DFT results

SiH2I2 on a fluorinated bixbyite In2O3(111) slab with 3.4 F in bridging sites per nm², intact molecule, surface coverage 0.56 nm^-2 by r²SCAN+rVV10 (remark: partly dissociated, with a bond stretched by over 18%; at best metastable, as a reacted form is lower in r2SCAN+rVV10; a bond of the surface opens) -> net Bader charge on the adsorbate 0.42 e, vacuum level shift on adsorption -0.22 eV
SiH4 adsorbed on Si-terminated PtSi(011) (axes b < a < c) precovered with 4.4 PF3 per nm², in-plane cell area 1.58 nm² by rev-vdW-DF2 (remark: the layer rearranges into a lower form than its reference; the search may have missed a lower arrangement of the layer) -> net Bader charge on the adsorbate 0.03 e, work function change on adsorption 0.00 eV, highest harmonic wavenumber of the adsorbate 2197 cm-1
H2O* on CH2CHCH2-precovered Rh(111), 3.0 CH2CHCH2 nm⁻², in-plane cell area 1.01 nm² by rev-vdW-DF2 -> net Bader charge on the adsorbate -0.06 e, work function change on adsorption 0.26 eV, highest harmonic wavenumber of the adsorbate 3707 cm-1
HCO adsorbed on Ru(0001) precovered with 1.9 chd per nm², 1.59 nm² cell, chd: 1,3-cyclohexadiene by rev-vdW-DF2 (remark: an adsorbed state may be short-lived) -> net Bader charge on the adsorbate -0.52 e, work function change on adsorption 0.00 eV, highest harmonic wavenumber of the adsorbate 2780 cm-1
AlH3(N(CH3)3) adsorbed on Al-terminated θ-CuAl2(001) precovered with 0.5 iPr-amd per nm², 1.83 nm² cell, iPr-amd: N,N'-diisopropylacetamidinate by rev-vdW-DF2 -> net Bader charge on the adsorbate -0.73 e, work function change on adsorption -0.64 eV, highest harmonic wavenumber of the adsorbate 3043 cm-1
SiH2CH3 adsorbate on Pt(111) by rev-vdW-DF2 -> net Bader charge on the adsorbate 0.59 e, work function change on adsorption (one adsorbate per 1.29 nm²) -0.31 eV, highest harmonic wavenumber of the adsorbate 3016 cm-1
CN adsorbate on Ir(100) by rev-vdW-DF2 -> net Bader charge on the adsorbate -0.70 e, work function change on adsorption (one adsorbate per 1.19 nm²) 0.07 eV, highest harmonic wavenumber of the adsorbate 1286 cm-1
CH2C(CH2)N on the (001) face of Al/Cu-terminated η2-CuAl in the b < c < a setting by rev-vdW-DF2 -> net Bader charge on the adsorbate -2.05 e, work function change on adsorption (one adsorbate per 1.23 nm²) 0.07 eV, highest harmonic wavenumber of the adsorbate 3045 cm-1
SiHI2 on the Si-terminated (112) surface of tetragonal MoSi2 bearing 1.8 C6H6 species per nm², in-plane cell area 1.65 nm² by rev-vdW-DF2 -> net Bader charge on the adsorbate -0.29 e, work function change on adsorption 0.31 eV, highest harmonic wavenumber of the adsorbate 2076 cm-1
Mo(acac)3 adsorbed on Mo(110) precovered with 1.1 acac per nm², 1.75 nm² cell, acac: acetylacetonate by rev-vdW-DF2 (remark: the layer rearranges into a higher form than its reference, and a lower one may exist; the search may have missed a lower arrangement of the layer) -> net Bader charge on the adsorbate -2.87 e, work function change on adsorption -0.74 eV, highest harmonic wavenumber of the adsorbate 3099 cm-1
adsorbed Co(CO)4 on Si-terminated CoSi2(111) carrying 8.1 pre-adsorbed H per nm², in-plane cell area 1.12 nm² by rev-vdW-DF2 (remark: the layer has a lower arrangement that the search missed) -> net Bader charge on the adsorbate -0.90 e, work function change on adsorption 0.14 eV, highest harmonic wavenumber of the adsorbate 2043 cm-1
atomic N adsorbed on hydroxylated α-Al2O3(0001), with 5.1 terminal OH and 5.1 bridging OH per nm², adsorbate surface density 0.73 × 10¹⁸ m⁻² by r²SCAN+rVV10 (remark: at best metastable, as a reacted form is lower in r2SCAN+rVV10) -> net Bader charge on the adsorbate -0.04 e, vacuum level shift on adsorption -0.01 eV, magnitude of the adsorbate's Hirshfeld spin moment 2.80 μB
Ru(PF3)2 on the mixed aluminum/ruthenium-terminated RuAl (110) surface by rev-vdW-DF2 (remark: a pose with a barely broken bond is lower; some starts fell apart, so it may be short-lived) -> net Bader charge on the adsorbate -0.93 e, work function change on adsorption (one adsorbate per 1.01 nm²) 0.53 eV, highest harmonic wavenumber of the adsorbate 813 cm-1
MoO2Cl2 adsorbed on AlN(0001), with three F for every four top Al atoms, coverage 1.00 per nm², intact by r²SCAN+rVV10 (remark: the slab has an unscreened polarization field; a bond of the surface opens) -> net Bader charge on the adsorbate -0.03 e, vacuum level shift on adsorption -0.02 eV
PF3 on the Al-precovered (11.9 atoms nm⁻²), Al/Rh-terminated RhAl(110) surface, in-plane cell area 1.01 nm² by rev-vdW-DF2 -> net Bader charge on the adsorbate -0.47 e, work function change on adsorption 0.10 eV, highest harmonic wavenumber of the adsorbate 823 cm-1
Hf(NEtMe)4 adsorbed on hydroxylated β-Ga2O3(010), with 5.8 terminal OH and 5.8 bridging OH per nm², coverage 0.49 per nm², intact by r²SCAN+rVV10 (remark: at best metastable, as a reacted form is lower in r2SCAN+rVV10) -> net Bader charge on the adsorbate 0.15 e, vacuum level shift on adsorption -0.11 eV